Computed values

At the LDA level, LaTi2PdAu (I4mm) (on the lattice of LaTi2PdRh) shows a density of states within about 0.2 eV of the Fermi energy of 1.255 states/eV per atom.
At the PET-MAD-S 1.6 (machine-learned potential) level, NaGaAs (C2/m) (+3.38% shear strain between [001] and [010]) shows an E_strain of 1.137 meV/atom and a shear stress component of 0.479 GPa.